Calculated properties

Calculations on orthorhombic LaPtGa₂ (space group Cmcm) with mTASK yield a theoretical E_gap of 0.00 eV.

Calculations on neutral antisite Te on the Li sublattice (Te_Li) (6-fold site) in monoclinic Li₂MnTeO₆ (space group C2) (vs. pure elements, 30 atoms/cell) with DFT-PBEsol yield an E_form of 6.06 eV.

With HISS, we obtain for a (110) slab of tetragonal W₃RuIr₂ (space group P4/mmm) (d_slab = 7.8 Å) (remark: doubtful: it includes the strain energy of another functional's geometry) a surface energy of 3.98 J/m².

With DFT (r2SCAN), we obtain for a (110) slab of tetragonal CoPdZn₂ (space group P4/mmm) (d_slab = 6.2 Å) a work function φ of 4.64 eV.

Calculations on a Se dopant on a Sb site (Se_Sb) (next to 1 Al and 3 Ga) in monoclinic ordered Ga₀.₆₂₅Al₀.₃₇₅As₀.₇₅Sb₀.₂₅ (space group Pm) (1 of 4 replaced) with hybrid DFT (HSE06) yield a theoretical largest energy gap near the Fermi level of 1.134 eV and a theoretical energy gap between occupied and unoccupied states of 0.000 eV.

With DFT (r2SCAN), we obtain for an Au dopant on a Zn site (Au_Zn) (site 2 of 3) in tetragonal Ba₂Zn₄In₃Sn (space group P4̄m2) (1 of 16 replaced) a lattice constant a of 4.733 Å, a lattice parameter c of 11.43 Å, an avg. dopant–NN distance (4 neighbors) of 2.783 Å and a volume change per atom of 0.344 %.

With BEEF-vdW, we obtain for a (112̄0) slab of trigonal ordered Ga₀.₇₅Al₀.₂₅P₀.₂₅Sb₀.₇₅ (space group P3m1) (d_slab = 10.5 Å) an E_vac − E_VBM of 4.98 eV.

With r2SCAN+rVV10, we obtain for monoclinic CaTlBr₃ (space group P2₁/m) a volume per atom of 33.5 A^3/atom.

With hybrid DFT (HSE06), we obtain for a (010) slab of monoclinic Mn₂TiS₄ (space group Cm) (d_slab = 6.4 Å) a largest single-site spin moment (m_max) of 4.114 Bohr magnetons.

With MS-B86bl, we obtain for a (001) slab of monoclinic CoCu₂Al₈ (space group C2/m) (d_slab = 14.9 Å) an electronic density of states near the Fermi level (within about 0.2 eV) of 0.339 states/eV per atom.

Calculations on a Bi dopant on a Cd site (Bi_Cd) (site 1 of 2) in orthorhombic ordered Mg₀.₂₅Cd₀.₇₅Te (space group Amm2) (8.33% Bi substitution) with r2SCAN+D4 yield a M_tot per cell of 1 Bohr magnetons and a largest single-site spin moment (m_max) of 0.360 Bohr magnetons.

Calculations on the (100) surface of Mg4AgCu (space group I422) (9.7 Å film) with r2SCAN+rVV10 (remark: doubtful) yield an electronic density of states near the Fermi level (within about 0.2 eV) of 0.387 states/eV per atom.